DFT results

| formula | space group | theory | energy of mixing from ZrGeO4 and ZrHfO4 in the I41/a structure [meV/atom] |
|---|---|---|---|
| tetragonal Zr₂HfGeO₈ | I4̄, #82 | PET-OMAD-S (machine-learned potential) | -11.06 |